First-principles data

With r2SCAN meta-GGA, we obtain for Sc2Mg2Hf in I4/mmm an asymmetry parameter of the electric field gradient at Hf of 0.00, a modulus of the hafnium nuclear quadrupole coupling e²Qq/h of 743 MHz and a frequency of the uppermost Hf NQR line of 159 MHz.